1. (2×1) phase of H-capped Si(001), reaction GeH3SiH3(g) + H* → GeH3* + SiH4(g) (exchange with a surface group; the molecule's Ge atom gives one of its own H atoms to the leaving group, and takes the surface's) at a surface Si atom, A<sub>cell</sub> = 2.36 nm²: transition-state theory on HSE06-D3(BJ)//r²SCAN+rVV10 with a ωB97M-V cluster correction (remark: not checked against measurements) log10 surface reaction rate constant (s⁻¹, from the adsorbed state, 800 °C) 5.3, log10 surface reaction rate constant (s⁻¹, from the adsorbed state, 1000 °C) 6.5
2. non-crystalline SiO<sub>2</sub> with free OH at an areal density of 1.4 nm⁻², etch step (*O)3Si(OH) + HF(g) + H2O(g) → (*O)3SiF + H2O(g) + H2O(g) (HF replacing OH, with H2O as the proton's relay), four-coordinate Si site, Si-O = 1.62/1.63/1.65/1.66 Å in the initial state, 1.62 Å bond dissociates, 1.45 nm² periodic cell: transition-state theory on HSE06-D3(BJ)//r²SCAN+rVV10 with a ωB97M-V cluster correction (remark: r2SCAN+rVV10 missed its lab check on barriers; one patch of a glass that a learned potential made; one site of one small amorphous model; the products lie above the transition state; the surface is metastable, as it has a lower form) log10 of the elementary-step rate constant in s⁻¹ from the adsorbed state at T = 25 °C -0.1, log10 of the elementary-step rate constant in s⁻¹ from the adsorbed state at T = 250 °C 4.8, log10 of the elementary-step rate constant in s⁻¹ from the adsorbed state at T = 600 °C 7.3
3. (0001)-oriented beta-Si<sub>3</sub>N<sub>4</sub> with surface concentrations of 6.0 NH<sub>2</sub>/nm2 and 6.0 NH/nm2, reaction N-Zr(NH2)2(NMe2)* + NH3 → N-Zr(NH2)3* + HNMe2 (co-reactant's ligand exchange; following N-H* + Zr(NMe2)4 → N-Zr(NMe2)3* + HNMe2 and then N-Zr(NMe2)3* + NH3 → N-Zr(NH2)(NMe2)2* + HNMe2 and then N-Zr(NH2)(NMe2)2* + NH3 → N-Zr(NH2)2(NMe2)* + HNMe2; the grafted Zr is bonded to one N, one NH and one NH2 of the surface), A<sub>cell</sub> = 1.50 nm²: transition-state theory on HSE06-D3(BJ)//r²SCAN+rVV10 with a ωB97M-V cluster correction (remark: r2SCAN+rVV10 missed its lab check on barriers) log10 surface reaction rate constant (s⁻¹, from the adsorbed state, 300 °C) 5.6, log10 surface reaction rate constant (s⁻¹, from the adsorbed state, 400 °C) 6.6
4. H-passivated Si(110), reaction H* + H* → H2(g) (recombinative desorption) at two top atoms that face each other across a trough (Si-H and Ge-H), in-plane supercell area 1.25 nm²: transition-state theory on HSE06-D3(BJ)//r²SCAN+rVV10 (remark: r2SCAN+rVV10 missed its lab check on barriers) log10 of the rate constant in s⁻¹ at 400 °C -1.1, log10 of the rate constant in s⁻¹ at 600 °C 2.6, log10 of the rate constant in s⁻¹ at 800 °C 4.9, log10 of the rate constant in s⁻¹ at 1000 °C 6.4
5. otherwise bare Ge(001)-(2×1) strained −1.5% in plane, reaction GeH3* → GeH2* + H* (decomposition of an adsorbed fragment; the group's H moves to a surface Ge atom that is three or more bonds from its site) at the two atoms of one dimer (Ge-GeH3 and Ge-H), in-plane supercell area 2.48 nm²: transition-state theory on RPBE//r²SCAN+rVV10 (remark: r2SCAN+rVV10 missed its lab check on barriers; a lower path may exist) log10 of the rate constant in s⁻¹ at 300 °C 1.4, log10 of the rate constant in s⁻¹ at 400 °C 3.0, log10 of the rate constant in s⁻¹ at 500 °C 4.2